First-principles data

formula  space group  case  method  remark  result
Pt7Ni5  Pmm2  -  r2SCAN  doubtful  lowest optical phonon at the zone centre (negative if imaginary) 69.06 cm⁻¹
Fe  Fm-3m  +1% uniaxial strain along [111]  GW (G0W0 from PBE)  doubtful: the k-mesh, or the interpolation on it, may be too coarse  density of states within about 0.2 eV of the Fermi level 1.621 states/eV per atom
Cs2NaSbO4  I-4  under 1.5 GPa pressure  HSE06  -  lattice constant a 6.427 Å; lattice constant c 8.174 Å; density 4.667 g/cm³; mean distance to the nearest neighbour 2.230 Å; shortest distance from O to its first shell of neighbours 1.884 Å; longest distance from O to its first shell of neighbours 1.884 Å
SrPt2AlGe  P4/nmm  in the SrPt2SnGe lattice  HSE06  -  calculated band gap 0.00 eV
K4Au4SnGe  C2  -  HSE06  doubtful: it includes the strain energy of another functional's geometry  formation energy -0.24 eV/atom
LaAuZn  Pnma  in the CaAuZn lattice  r²SCAN+SOC  -  density of states within about 0.4 eV of the Fermi level 0.594 states/eV per atom
CsMg4SbAs2  P4/mmm  +2% equibiaxial strain in (100), other strain components zero  DSH  -  calculated smallest direct gap 1.771 eV
Al2NAs  Pmma  -  MN12-SX  -  calculated band gap 1.04 eV
CaLa3Rh2Si2  P1  -  PBEsol  -  volume 23.9 Å³/atom
Ni2CuAl3  P3m1  -  PBEsol  -  lowest optical phonon at the zone centre (negative if imaginary) 70.89 cm⁻¹
Pt3S2Te2Se2  -  sheet, +2% biaxial strain in its plane  PBEsol  -  electron affinity 4.34 eV
Cs2UI6  Fm-3m  -  PBEsol  -  magnetic moment 0.22 μB/atom